First-principles data

a free-standing (100) film of 8 cation layers cut from tetragonal (P42/nmc) Hf0.5Zr0.5O2, indexed on a 3.6 × 3.6 × 5.2 Å cell, Hf and Zr in alternate planes, with 1 × (O replaced by NH) on each face per 37 Å² cell
functional: r2SCAN+rVV10
remark: not checked against measurements; it may have no barrier to the lower form; only metastable
longitudinal surface stress along the 5.18 Å edge of the surface cell (negative if compressive): 1.56 N/m
surface stress σ_s perpendicular to the 5.18 Å cell vector (negative if compressive): 7.13 N/m
absolute off-diagonal component of the surface stress tensor, with one axis along the 5.18 Å cell edge: 0.26 N/m